Crystal & Symmetry & System & Functional & Result & measured \\
\hline
Re$_3$Pt & P6$_3$/mmc & - & DFT-PBE & mass density 20.93 g/cm³; E$_{coh}$ 7.51 eV/atom; density of states at the Fermi level 0.29 per eV per atom & - \\
TlAsTe2 & R-3m & - & DFT-r2SCAN & mass density 7.15 g/cm³; formation energy ΔE$_{cp}$ relative to the most competing phases 28 meV/atom; E$_{coh}$ 2.50 eV/atom & - \\
ThIn2 & P6/mmm & - & DFT-r2SCAN & mass density 9.51 g/cm³; formation energy ΔE$_{cp}$ relative to the most competing phases 78 meV/atom; E$_{coh}$ 3.98 eV/atom; density of states at the Fermi level 0.52 per eV per atom & - \\
TlSc$_2$Ga$_3$O$_9$ & P6$_3$cm & - & DFT-r2SCAN & mass density 6.32 g/cm³; formation energy ΔE$_{cp}$ relative to the most competing phases 34 meV/atom; E$_{coh}$ 5.37 eV/atom & - \\
LaAcO2Te & Cmcm & - & DFT-r2SCAN & mass density 7.38 g/cm³; formation energy ΔE$_{cp}$ relative to the most competing phases 1 meV/atom; E$_{coh}$ 6.37 eV/atom & - \\
Cr$_2$B & Fddd & - & DFT-PBEsol & mass density 6.96 g/cm³; density of states at the Fermi level 0.93 per eV per atom & density 6.53 g/cm³ (orthorhombic, calculated from lattice constants) \\
Al$_3$PS$_6$ & R$\bar{3}$ & - & DFT-r2SCAN & mass density 2.78 g/cm³; formation energy ΔE$_{cp}$ relative to the most competing phases 179 meV/atom; E$_{coh}$ 4.01 eV/atom & - \\
Rb4MgZnO4 & I222 & - & DFT-r2SCAN & mass density 4.36 g/cm³; formation energy ΔE$_{cp}$ relative to the most competing phases 33 meV/atom; E$_{coh}$ 3.38 eV/atom & - \\
LiCaHg & P$\bar{6}$m2 & - & DFT-PBEsol & mass density 5.62 g/cm³; density of states at the Fermi level 0.61 per eV per atom & - \\
Sr$_3$Sc$_2$O$_5$I$_2$ & Cmcm & - & r2SCAN+rVV10 & mass density 4.85 g/cm³; formation energy ΔE$_{cp}$ relative to the most competing phases 3 meV/atom; E$_{coh}$ 5.79 eV/atom & - \\
FeAsF$_6$ & R3 & - & r2SCAN+U & mass density 3.76 g/cm³ & - \\
AgFeSe$_2$ & Pmc2$_1$ & - & DFT-r2SCAN & mass density 5.56 g/cm³; E$_{coh}$ 3.46 eV/atom & - \\
ordered Ga$_{0.5}$Al$_{0.5}$ICl & Fmm2 & - & DFT-r2SCAN & mass density 3.19 g/cm³; formation energy ΔE$_{cp}$ relative to the most competing phases 46 meV/atom; E$_{coh}$ 2.98 eV/atom & - \\
Sc$_6$FeTe$_2$ & P$\bar{6}$2m & - & DFT-r2SCAN & mass density 4.86 g/cm³; E$_{coh}$ 4.36 eV/atom; density of states at the Fermi level 0.845 per eV per atom & - \\
CaY$_3$Pd$_4$ & Im$\bar{3}$m & - & DFT-PBEsol & mass density 7.35 g/cm³; density of states at the Fermi level 0.54 per eV per atom & - \\
VCuBe$_4$ & F$\bar{4}$3m & - & DFT-r2SCAN & mass density 4.31 g/cm³; formation energy ΔE$_{cp}$ relative to the most competing phases 158 meV/atom; E$_{coh}$ 4.00 eV/atom; density of states at the Fermi level 0.32 per eV per atom & - \\
Nb2O5 & Imm2 & no spin & DFT-r2SCAN & mass density 4.25 g/cm³; E$_{coh}$ 6.67 eV/atom & Nb2O5 (phase not stated): density 4.5 g/cm³, cohesive energy 6.85 eV per atom (atomization enthalpy at 298 K, from measured heats, thermochemical cycle) \\
SrIF & Pnma & - & DFT-r2SCAN & mass density 4.58 g/cm³; formation energy ΔE$_{cp}$ relative to the most competing phases 46 meV/atom; E$_{coh}$ 4.41 eV/atom & - \\
Tl$_2$Ni$_2$Te$_3$ & I4/mmm & - & r2SCAN+rVV10 & mass density 8.39 g/cm³; formation energy ΔE$_{cp}$ relative to the most competing phases 61 meV/atom; E$_{coh}$ 3.35 eV/atom; density of states at the Fermi level 0.53 per eV per atom & - \\
CsSn2As2 & R-3m & - & DFT-PBE & mass density 5.41 g/cm³; formation energy ΔE$_{cp}$ relative to the most competing phases 42 meV/atom; E$_{coh}$ 2.87 eV/atom; density of states at the Fermi level 0.39 per eV per atom & - \\
KAgV$_2$O$_6$ & C2/c & - & r2SCAN+rVV10 & mass density 3.91 g/cm³; formation energy ΔE$_{cp}$ relative to the most competing phases -3 meV/atom; E$_{coh}$ 5.34 eV/atom & - \\
ScTi2Pt & P42/mmc & - & DFT-r2SCAN & mass density 8.12 g/cm³; formation energy ΔE$_{cp}$ relative to the most competing phases 138 meV/atom; E$_{coh}$ 5.37 eV/atom; density of states at the Fermi level 0.76 per eV per atom & - \\
FeN4 & P-1 & - & DFT-r2SCAN & mass density 4.99 g/cm³; formation energy ΔE$_{cp}$ relative to the most competing phases 572 meV/atom; E$_{coh}$ 4.26 eV/atom; density of states at the Fermi level 0.08 per eV per atom & - \\
Na$_4$LiMg$_2$AlF$_{12}$ & P2$_1$ & - & DFT-r2SCAN & mass density 3.10 g/cm³; formation energy ΔE$_{cp}$ relative to the most competing phases 7 meV/atom; E$_{coh}$ 4.64 eV/atom & - \\